Calculated properties

## MgLa2HfO6 (space group R3)
DFT-r2SCAN results
remark: doubtful
wavenumber of the lowest-lying optical phonon at the Brillouin zone centre (negative if imaginary): -42.90 cm-1
mean high-frequency relative permittivity: 4.388
zero-frequency electronic refractive index (directional average): 2.095
birefringence (ne − no): -0.095

## InAlAsSb (space group Pmm2)
AM05 results
calculated min. direct gap: 0.195 eV

## BaLa3Al8 (space group P3m1)
DFT-r2SCAN results
E_f: -0.42 eV/atom

## TiAg2Au (space group Fmmm)
DFT (LDA) results
total magnetic moment per atom: 0.00 μB/atom

## Tl3TaS4 (space group I-43m)
DFT-HSE06 results
E_f: -0.74 eV/atom

## Cs4Pt2S2TeSe (space group Cm)
DFT-HSE06 results
volume per atom: 32.6 Å³/atom

## CsNaZnS2 (space group C2/c)
r²SCAN+D3(BJ) results
mean high-frequency relative permittivity: 3.895
zero-frequency electronic refractive index (directional average): 1.974

## V2RhC (space group R3m)
DFT-PBEsol results
incompressibility: 261 GPa

## antimonselite (antimony selenide), uniaxial ε_[001] = +2%, ε⊥ = 0
r²SCAN+D3(BJ) results
energy relative to the unstrained structure: 1.327 meV per atom
axial stress under uniaxial loading (tensile positive): 0.724 GPa

## Na2CdHfSe2Te2 (space group Fmm2)
DFT-PBEsol results
remark: without LO-TO splitting
top zone-centre optical mode: 226 cm-1

## LaPtAlSi2 (space group I4mm)
DFT-PBEsol results
E_f: -0.87 eV/atom

## BaGeAs2O8 (space group C2/m), -1% (001) biaxial strain
GW (G₀W₀@r²SCAN) results
calculated min. direct gap: 6.158 eV

## Mg2CdZnSe2S2 (space group C2)
DFT-r2SCAN results
calculated band gap: 2.53 eV

## AgCu2SbTe4 (space group I-42m), +1.5% (110) biaxial strain
DFT-PBEsol results
remark: without LO-TO splitting
top zone-centre optical mode: 180 cm-1

## MgCd4ZnTe6 (space group P3m1)
PET-MAD-S 1.6 (machine-learned potential) results
volume per atom: 33.8 Å³/atom

## Rb2Ga2SiGe (space group P-6m2), +3% biaxial strain in (0001), no Poisson relaxation
DFT-HSE06 results
wavenumber of the lowest-lying optical phonon at the Brillouin zone centre (negative if imaginary): 40.71 cm-1